Computed values

| Compound | Space group | Case | Theory | D(E) averaged from about 0.4 eV below to about 0.4 eV above EF [states/eV per atom] |
|---|---|---|---|---|
| tetragonal Sr2Pt3PdAl4 | P-4m2, no. 115 | neutral Al-on-Pt antisite (4-fold site), periodic cell with 30 atoms | DFT (PBEsol) | 0.506 |
| TiMo3S2Se6 | Cm | Bi substituting for S (next to 1 Mo and 2 Ti), 1 in 4 | r²SCAN+D3(BJ) | 0.290 |